Calculated properties

r2SCAN meta-GGA predicts that a Ga atom (bonded to 5 O; 3.96 Å from the defect) at an O vacancy (charge +2; the missing O was bonded to 2 In, 1 Ga and 1 Zn; nearest metals Zn at 2.5 Å, In at 2.5 Å, Ga at 2.7 Å, In at 2.8 Å and Zn at 3.1 Å) in amorphous InGaZnO4 (remark: not checked against measurements; a learned potential made the glass; without the cell's charged background, about 0.2 eV higher per unit of positive charge; with the core hole its sign may differ) has an initial-state Ga 1s binding-energy shift (relative to its element's mean in the defect-free film) of 0.15 eV and an initial-state Ga 1s binding-energy shift (relative to the same atom without the defect) of 0.01 eV.